First-principles data

| formula | symmetry | system | functional | remark | result |
|---|---|---|---|---|---|
| orthorhombic As1 La1 S1 | No. 62 | - | r²SCAN+rVV10 | - | modulus of rigidity (G) 50 GPa; E-modulus 124 GPa |
| orthorhombic Te4 Y2 Zn1 | No. 62 | - | derived from HSE06, and from the study of doping limits (r²SCAN+rVV10, against HSE06's band edges) | - | width of the Fermi-level window between the doping limits 1.59 eV |
| hexagonal Al1 La3 Mg1 O7 | No. 173 | - | r²SCAN+U | - | ΔE_f -3.55 eV/atom |
| Na2Hf2As2O | I4/mmm | - | r2SCAN | - | modulus of rigidity (G) 21 GPa; E-modulus 57 GPa |
| trigonal C2 Ge2 Ta3 | No. 164 | - | r2SCAN | - | ΔE_f -0.40 eV/atom |
| monoclinic Ba4 C4 F2 Mg1 N8 | No. 14 | - | r2SCAN | - | calculated band gap E_g 4.18 eV |
| orthorhombic As2 Co1 Fe1 Ta1 Ti1 | No. 31 | - | PBEsol | - | modulus of rigidity (G) 101 GPa; E-modulus 260 GPa |
| monoclinic Ga3 Nb1 Rh4 | No. 12 | - | r2SCAN | - | ρ 10.39 g/cm3; E_coh per atom 5.22 eV/atom; density of states at the Fermi level 0.478 per eV per atom |
| rhombohedral Bi3 In1 Te6 | No. 160 | substitutional Br on the Te site | a hydrogen-like model (on r²SCAN+rVV10's band mass) | a hydrogen-like estimate | HSE06 depth of the defect's deepest level from the nearer band edge 0.00 eV; Br donor level below the conduction band minimum (HSE06) 0.00 eV |
| LiZnAlTeO6 | Pna21 | - | r2SCAN | - | V/N 10.2 Å³ per atom |
| tetragonal As27 Ga11 Mg8 Sn8(112) surface | No. 82 | - | r2SCAN | - | γ_surf 0.66 J/m2 |
| monoclinic As2 Ta1(201̄) surface | No. 12 | - | r2SCAN | - | work function φ 5.10 eV |